First-principles data

When GaAl2Mn (P4_2/mnm, tetragonal) is calculated with GGA-PBEsol (remark: doubtful), the energy of mixing from MnGa3 and MnAl3 in the P42/mnm structure is -23.99 meV/atom.